Computed values

- Al4Sb3As [P-43m], Zn on Al's site, an ordered alloy: HSE06 nearest-neighbour Zn–As distance, charge state 0 2.46 Å, Δr(Zn) from the lattice site, q = 0 0.12 Å, nearest-neighbour Zn–As distance, charge state -1 2.51 Å, Δr(Zn) from the lattice site, q = -1 0.01 Å